DFT results

- the reaction Mo((CH3)3CN)* → Mo* + (CH3)3CN* on Si-terminated tetragonal MoSi2(112): optB88-vdW//rev-vdW-DF2 (remark: the same calculation in rev-vdW-DF2 missed its lab check; a much lower path may exist) activation barrier from the adsorbed reactant 1.62 eV